the asymmetric 72° grain boundary (13 -9 -4 1)/(-12 5 7 9) in hcp Ru by r²SCAN (remark: not checked against measurements) -> specific grain boundary energy 2.11 J/m^2
α-cristobalite SiO2(101) surface with 4.9 single silanol groups per nm², surface O atom (bonded to Si, and to Hf of the adsorbate; 0.1 Å above the adsorbate-free surface's top heavy atom) beside the adsorbed product of the step O-H* + HfCp2Me2 → O-Hf(C5H5)2Me* + CH4, at a coverage of 0.61/nm² by r2SCAN ΔSCF on r2SCAN+rVV10 geometries (remark: its lab check passed, but had no case like this; the product may have lower forms) -> O 1s binding energy (referenced to the vacuum level of the adsorbate-free surface, calibrated to one measured line) 536.53 eV, ΔEB(O 1s) relative to the substrate line -1.44 eV, O 1s CLS in the initial-state approximation, relative to the substrate peak -0.69 eV, ΔBE_final(O 1s) vs. substrate peak -0.75 eV
amorphous phase of InGaZnO4 (270 K/ps quench), In atom (neighbours O at 2.00, 2.05 and 2.15 Å; nearest metal Zn at 3.01 Å; 1.62 Å from the defect) with the most spin in its sphere at an O vacancy (charge +1; the missing O was bonded to 1 In and 3 Zn; nearest metals In at 1.6 Å, Zn at 1.9 Å, Zn at 2.3 Å, Zn at 2.4 Å and Ga at 3.6 Å) by LAK on r2SCAN geometries (remark: not checked against measurements; a learned potential made the glass; the isotropic part lacks core polarization; this form is never the stable one in HSE06) -> a_iso(¹¹⁵In) 2104 MHz, weakest principal hyperfine coupling to the indium-115 nucleus 2014 MHz, middle eigenvalue of the In-115 hyperfine matrix (ordered by magnitude) 2016 MHz, principal ¹¹⁵In hyperfine coupling constant of greatest magnitude 2281 MHz
monoclinic hafnium(IV) oxide, copper interstitial defect, total magnetization (μB): 1 for q = 0, 0 for q = -1 by HSE06 (remark: one charge is never the lowest (negative U); the host also self-traps holes; such values missed their lab check) -> spectral width of the emission at T = 0 K (h⁺ capture, initial q = -1) 0.50 eV
bare Mo(110) surface, (diisopropylamino)silane adsorbed on a full inhibitor layer of butanethiol (bound by BuSH → C4H9S* + ½ H2; 5.9 per nm²), less one molecule per cell,, supercell area 1.54 nm², p_gas = 10 Pa by transition-state theory on optB88-vdW//r2SCAN+rVV10 (remark: not checked against measurements; with estimated vibrations) -> log10(equilibrium coverage) of the molecularly adsorbed species at 250 °C, as a fraction of sites and with reactions neglected -8.1
(110)Si/SiO2 structure, O atom (bonded to 2 Si at 1.62 to 1.66 Å with an angle of 142°; 3.3 Å from the defect's centre; 0.9 Å into the amorphous SiO2 from the interface) at a Si dangling bond (backed by three Si, a centre of the Pb family) (charge 0; spin moment 1 μB; 0.8 Å into the Si from the interface) in a stack by HSE06 ΔSCF (remark: atoms' shifts narrowly missed their lab check; one small model of the interface; the mean of any spin-split line) -> O 1s core-electron binding energy shift (ΔCEBE), zeroed at the interior average of the amorphous SiO2 film without the defect -0.88 eV